Calculated properties

Task: estimate the revTPSS result for the point defect P_C in TiMo3C2N2 in #164 (25% P substitution).
Answer: DOS within ~0.4 eV of EF 0.360 states/eV per atom

Task: estimate the PBEsol result for the neutral point defect V_Ge in Si2CGe in #156 ((0001) biaxial strain ε = +2% (indexed on the ordered crystal's axes), 36 atoms per cell).
Answer: DOS within ~0.4 eV of EF 0.211 states/eV per atom

Q: What does GFN1-xTB (tight binding) give for P substituting for S (site 6 of 7) in NbMo3S7Se in P3m1 (1 in 21) (remark: doubtful: it relaxed to a cell whose proportions differ from the given one's by over 8%)?
A: The DOS within ~0.4 eV of EF is 0.361 states/eV per atom.

Task: estimate the LDA result for C substituting for N in HfZrN2 in P-6m2 (25% C).
Answer: DOS within ~0.4 eV of EF 0.255 states/eV per atom

Task: estimate the PBE result for a neutral Sn vacancy in Ti3Sn in Pm-3m (32-atom cell).
Answer: DOS within ~0.4 eV of EF 1.391 states/eV per atom

Q: What does PBEsol give for the point defect Zr_Hf in HfMoN2 in #187 (11.1% Zr substitution)?
A: The DOS within ~0.4 eV of EF is 0.295 states/eV per atom.

Q: What does vdW-DF-C09 give for the point defect Sc_Ca in hR6-calcium disilicide (25% Sc substitution)?
A: The DOS within ~0.4 eV of EF is 0.270 states/eV per atom.

Q: What does PBE give for Cu substituting for Mg in MgIrAl2 in Fm-3m (1 in 8)?
A: The DOS within ~0.4 eV of EF is 0.275 states/eV per atom.

Task: estimate the PBE+D3 result for the neutral point defect V_Si (site 5 of 5) in ordered Ge0.5Si2.5C in #25 (32-atom simulation cell).
Answer: DOS within ~0.4 eV of EF 0.173 states/eV per atom

Q: What does PBE give for AlAg in #123?
A: The DOS within ~0.4 eV of EF is 0.358 states/eV per atom.

Q: What does r2SCAN+rVV10 give for NbMoSe3Te in #156 (+0.8% biaxial strain in the (0001) plane, indexed on the ordered cell) (remark: doubtful)?
A: The DOS within ~0.4 eV of EF is 0.438 states/eV per atom.

Task: estimate the vdW-DF-C09 result for MoGeSi in #107.
Answer: DOS within ~0.4 eV of EF 0.174 states/eV per atom

Q: What does r2SCAN+rVV10+SOC give for Zr3TiPt4Si4 in #6?
A: The DOS within ~0.4 eV of EF is 0.299 states/eV per atom.

Task: estimate the MS2 result for Ti4TaNbRu6 in #38 (remark: doubtful).
Answer: DOS within ~0.4 eV of EF 0.515 states/eV per atom

Task: estimate the PBE result for Ru2RhNiAl4 in #166.
Answer: DOS within ~0.4 eV of EF 0.221 states/eV per atom

Task: estimate the PBEsol result for the neutral point defect V_N in WN (tungsten mononitride) in #156 (36-atom simulation cell).
Answer: DOS within ~0.4 eV of EF 0.647 states/eV per atom

Q: What does WC give for Si6C5Ge in #8?
A: The DOS within ~0.4 eV of EF is 0.103 states/eV per atom.

Q: What does PBEsol give for NiAl3 (nickel trialuminide) in #65?
A: The DOS within ~0.4 eV of EF is 0.406 states/eV per atom.

Task: estimate the r2SCAN result for HfAl4NbC6 in C2/m.
Answer: DOS within ~0.4 eV of EF 0.476 states/eV per atom

Task: estimate the r2SCAN result for the point defect Cr_Fe in BaFe2Al9 in #191 (1 out of 4) (remark: doubtful).
Answer: DOS within ~0.4 eV of EF 0.371 states/eV per atom, near-EF spin polarization -24.25 %, total magnetic moment per cell 3.983 Bohr magnetons and maximum atom-resolved spin moment 2.548 Bohr magnetons

Task: estimate the PBE result for the point defect Se_As in Ga3AsSb2 in #156 (1 out of 4).
Answer: DOS within ~0.4 eV of EF 0.118 states/eV per atom

Task: estimate the PBE result for HfNbN2 in #156.
Answer: DOS within ~0.4 eV of EF 0.349 states/eV per atom

Q: What does PBEsol give for VNbO4 in #44?
A: The DOS within ~0.4 eV of EF is 0.310 states/eV per atom, the near-EF spin polarization is 65.64 % and the maximum atom-resolved spin moment is 1.538 Bohr magnetons.

Q: What does r2SCAN give for a vanadium-on-titanium substitution in C14 Laves phase TiFe2 in #194 (25% V substitution) (remark: doubtful)?
A: The DOS within ~0.4 eV of EF is 0.859 states/eV per atom, the near-EF spin polarization is -19.79 %, the total magnetic moment per cell is 10.73 Bohr magnetons and the maximum atom-resolved spin moment is 1.999 Bohr magnetons.